Calculated properties

CaAl2Si2-type BaMg$_2$As$_2$, $\mathrm{V_{Ba}}$ center
functional: r2SCAN+rVV10 with HSE06 band edges
remark: further charges may be stable
Franck-Condon shift d$_{FC}$ for capture of an electron by a center of charge -1: 0.32 eV
avg. phonon energy (e⁻ capture at q = -1): 26 meV
lower bound on the HR factor for electron capture at charge -1: 12.4
classical energy barrier to non-radiative electron capture by the defect in charge state -1: 0.55 eV
photoluminescence peak energy for radiative recombination of a conduction-band electron with the defect in charge state -1: 0.84 eV
emission bandwidth at room temperature for electron capture by a center of charge -1: 0.31 eV

AlTaO$_4$ (space group I4$_1$md), $\mathrm{Cl_{O}}$ center, 8b position, fractional coordinates 0, 0.2, 0.25
functional: r2SCAN with HSE06 band edges
remark: further charges may be stable
reorganization energy for hole capture by the q = 0 defect: 1.03 eV

BaIn$_2$Se$_4$ (space group Fddd), $\mathrm{In_{Se}}$ center, Wyckoff site 32h, x = 0.02, y = 0.09, z = 0.75
functional: r2SCAN+rVV10 with HSE06 band edges
remark: further charges may be stable
Franck-Condon shift d$_{FC}$ for capture of an electron by a center of charge +2: 0.46 eV

In$_2$TiO$_5$ (space group Pnma), $\mathrm{In_{Ti}}$ center
functional: r2SCAN with HSE06 band edges
Franck-Condon shift d$_{FC}$ for capture of an electron by a center of charge 0: 1.02 eV